Calculated properties

Cl⁻ + InCl(AsH3)⁺ ion-pair channel of gas-phase InCl2(AsH3) under electron impact | PBE0-D3(BJ)//ωB97X-D3(BJ) (remark: not checked against measurements) | thermochemical threshold energy at 0 K 6.84 eV